First-principles data

Calculations on HfSiC2 (P63mc) (+1.5% uniaxial strain along [11-20]) with PBEsol yield an energy relative to the unstrained structure of 1.917 meV atom⁻¹ and a σ (uniaxial, tension positive) of 3.162 GPa.